Computed values

formula; symmetry; functional; remark; theoretical band gap [eV]
orthorhombic LaSc2Y5; Pbam, orthorhombic; r²SCAN; -; 0.0
monoclinic Cs2N6O18Th; P2_1/c, monoclinic; HSE06; -; 5.8
monoclinic Rb2HAsO4·2H2O; P2_1/c, monoclinic; HSE06; -; 6.0
orthorhombic AlCu2FeO7Sr2; Ima2, orthorhombic; HSE06; -; 3.5
cubic Ca3Ga4Ru4; I-43m, cubic; r²SCAN; -; 0.0
AcScO3; Imma; r²SCAN; -; 4.6
monoclinic F7FeSr2; P2_1/c, monoclinic; HSE06; -; 5.4
monoclinic cobalt(II) metaphosphate (CoP2O6); C2/c, monoclinic; HSE06; -; 4.9
tetragonal Ni12Si3Zn; P4/mmm, tetragonal; r²SCAN; -; 0.0
SrSn4(PO4)6; R-3; r²SCAN; -; 4.6
nitrate of potash phase IV; Pnma, orthorhombic; HSE06; -; 5.4
cubic Br6Cs2Np; Fm-3m, cubic; HSE06; -; 3.2
orthorhombic Al2Ba3Si3; Cmcm, orthorhombic; r²SCAN; -; 0.0
monoclinic Br6NaRb2Tl3; C2/m, monoclinic; HSE06; -; 4.0
L12 PdPt3; -; r²SCAN; -; 0.0
trigonal Br6KMgTl; P-31c, trigonal; r2SCAN+rVV10; -; 2.1
rhombohedral Ag3NiS8Sb3; R-3m, rhombohedral; HSE06; -; 0.0
Ti4Sn2CP; P-3m1; r²SCAN; -; 0.0
rhombohedral F12PbRb2Rh3; R-3m, rhombohedral; HSE06; -; 0.0
rhombohedral Se2Y3; R-3m, rhombohedral; r2SCAN+rVV10; -; 0.0
orthorhombic Au3La2Y; Cmmm, orthorhombic; r²SCAN; -; 0.0
hexagonal Cl9Cr2Cs3; P6_3/mmc, hexagonal; HSE06; -; 4.1
Ag2SnTe2Se; Cmc21; HSE06; -; 0.5
trigonal GeO6PaSc; P-31c, trigonal; HSE06; -; 4.7
rhombohedral Mn3O12Ra4Yb; R-3m, rhombohedral; r2SCAN+U; -; 0.0
trigonal F9Mn2NiTl3; P-3m1, trigonal; HSE06; -; 4.5
monoclinic tripotassium hexafluorogallate (K3GaF6); P2_1/c, monoclinic; HSE06; -; 8.5
rhombohedral Nd2(C3H2O6)3·6H2O; R32, rhombohedral; HSE06; 4f levels left out; 5.8
Sc3CoGe2; Pnma; r²SCAN; -; 0.0
orthorhombic AgPdSbSe3; P2_12_12_1, orthorhombic; HSE06; -; 1.0
monoclinic Br9C2Er5; P2_1/c, monoclinic; HSE06; 4f levels left out; 1.4
tetragonal ordered Sn0.5Ge0.25Si0.25; I-42d, tetragonal; GW (G₀W₀@r2SCAN); -; 0.5